Simulation summary

* hR24-WB3 (R-3m): r2SCAN meta-GGA average W vibrational frequency ωav 179 cm^-1, average B vibrational frequency ωav 680 cm^-1
* CaAgAlF6 (P-31c), valence-band holes: HSE06 with spin–orbit coupling (remark: The holes are so heavy that they may hop rather than move in bands, which the calculation assumes) thermopower S with 1e+18 carriers/cm³ at 600 K 852 uV/K, thermopower S with 1e+19 carriers/cm³ at 600 K 653 uV/K, thermopower S with 1e+20 carriers/cm³ at 600 K 455 uV/K, thermopower S with 1e+21 carriers/cm³ at 600 K 255 uV/K